Hg2Zn3Te5 (R3m), (11-20) surface, 8.8 Å film / r2SCAN / electron affinity 3.82 eV
ordered Sn₀.₂₅Si₀.₂₅Ge₀.₅ (#44), (110)-oriented surface, 11.8-Å-thick slab passivated with hydrogen / HSE06 / electron affinity 3.27 eV
MgCdSSe (P3m1), (11-20) surface, 10.4 Å film / LDA / electron affinity 4.34 eV
MgPbSe2 (C2/m), (100) surface, 10.1 Å film / HSE12 / electron affinity 3.54 eV
Rb₂AgBiCl₆ (#87), (100)-oriented surface, 3.7 Å thin film / r2SCAN / electron affinity 5.39 eV
Fe₂PVO₇, slab model of the (010) surface, film thickness ca. 8 Å, Miller–Bravais indices {11-20} in the hexagonal parent, S substitution at the outermost O positions / r2SCAN / electron affinity 5.43 eV
KNa₂CrO₄ (#121), (100)-oriented surface, 14.4 Å thin film / r2SCAN+rVV10 / electron affinity 3.75 eV
MgB₂S₄ (#87), (100)-oriented surface, 13.5 Å thin film / PBEsol+D3(BJ) / electron affinity 3.89 eV
NaNpCO₅ (#31), (100)-oriented surface, 4.9 Å thin film / HISS / electron affinity 1.89 eV
ordered W₀.₅Mo₀.₅SSe (#12), ultrathin sheet, number of layers: 1 / r2SCAN+D3(BJ) (remark: doubtful) / electron affinity 3.66 eV
Cr₂Ag₂SbS₆ (#12), (010)-oriented surface, 5.4 Å thin film / TM / electron affinity 4.89 eV
SrCa2O3 (P-3m1), (10-10) surface, 6.0 Å film / HSE06 / electron affinity 1.06 eV
Ra₂TeH₂, slab model of the (101) surface, thickness t ≈ 8 Å (ordered-cell indices), I substitution at the outermost H sites / r2SCAN / electron affinity 1.67 eV
Li₂O, slab model of the (311) surface, approximately 14 Å thick / r2SCAN / electron affinity 1.22 eV
TiMoVO₆ (#102), (100)-oriented surface, 9.4 Å thin film / PBEsol / electron affinity 5.38 eV
LaBiO3 (R-3), (10-11) surface, 10.2 Å film / MS0 / electron affinity 2.80 eV